Computed values

ωB97M-V//ωB97X-D3(BJ) predicts that MoO(CH3O)Cl3 + CH3OH → MoO(CH3O)2Cl2 + HCl (gas-phase protonolysis) (remark: this method missed its lab check on transition metals' reaction enthalpies) has a H(products) − H(reactants) at 298 K of -29.9 kJ/mol, a Gibbs free energy of reaction at 100 °C and 1 bar of -17.9 kJ/mol, a Gibbs free energy of reaction at 200 °C and 1 bar of -14.8 kJ/mol, a Gibbs free energy of reaction at 300 °C and 1 bar of -11.7 kJ/mol and a Gibbs free energy of reaction at 400 °C and 1 bar of -8.8 kJ/mol.